First-principles data

At the PBE+D3(BJ) level, ordered ReS1.5Te0.5 (P3m1, trigonal) (in the unit cell of W2S3Te) shows a mean distance to the nearest neighbour of 2.448 Å and a mean distance from the Re site to its 6 nearest neighbours of 2.485 Å. At the GGA-PBE level, Hg2InVAs4 (I-4) (on the lattice of Cd2InVAs4) shows a mean distance to the nearest neighbour of 2.491 Å and a mean distance from the Hg site to its 4 nearest neighbours of 2.704 Å. According to r²SCAN+D3(BJ), Hf2Se4Te2Ti (P3m1, trigonal) ((0001) biaxial strain, ε∥ = +2.4%, ε⊥ = 0) has a mean distance to the nearest neighbour of 2.692 Å, a shortest distance from Ti to its first shell of neighbours of 2.572 Å and a longest distance from Ti to its first shell of neighbours of 2.827 Å. At the GGA-PBE level, Ti2VMoSi8 (C222) (+6.75% shear strain between [100] and [001]) shows a mean distance to the nearest neighbour of 2.507 Å, a shortest distance from V to its first shell of neighbours of 2.527 Å and a longest distance from V to its first shell of neighbours of 2.767 Å.